Calculated properties

Crystal, System, Functional, Mean length of its O-Hf bonds to the surface before the kick [Å], Bader partial charge on the recoil oxygen atom before it is kicked [e], Average QTAIM charge of the Hf atoms directly bonded to it before the impulse [e]
"m-HfO2(001) (bare, reconstructed)", "recoil ejection of O from the surface, O recoil perpendicular to and away from the surface, site 1.59 Å below the outermost atom, 3 O–Hf surface bonds, cell area 1.06 nm², 0 K", r²SCAN, 2.10, -1.31, 2.57